Computed values

crystal; symmetry; system; functional; remark; result
Pt5RhTa6; No. 71; -; PBEsol; -; ΔEf -0.7 eV atom⁻¹
Ti2TaNbC4; Pmmm; neutral C vacancy (next to 2 Ta and 4 Ti), 32-atom cell; r2SCAN; -; "average outward breathing displacement of the defect's nearest neighbours 0.109 angstrom; largest host-atom relaxation distance 0.121 angstrom"
Al5Co4Nb; No. 123; (1 1 0)-oriented surface, 4.0 Å film; MS1; -; work function Φ 4.5 eV
CuYF6; No. 148; -; DD-PBE0; doubtful; calculated largest energy gap near the Fermi level 5.837 eV